Simulation summary

BaLaAgSe3 (Pnma) by r²SCAN+rVV10 -> calculated band-gap energy 1.62 eV
PdTiTe4 (P2/m) by HSE -> calculated band-gap energy 0.00 eV
Rb2LiPuCl6 (Fm-3m) by HSE -> calculated band-gap energy 3.71 eV
Rb2CaTa2O7 (I4/mmm) by r²SCAN -> calculated band-gap energy 2.59 eV
Eu5(BO3)3F (Pnma) by HSE -> calculated band-gap energy 2.25 eV
InTcI6 (C2/m) by HSE -> calculated band-gap energy 1.52 eV
Ca2AcPaSb4 (P2/m) by r²SCAN+rVV10 -> calculated band-gap energy 0.38 eV
URh6In (P4/mmm) by r²SCAN -> calculated band-gap energy 0.00 eV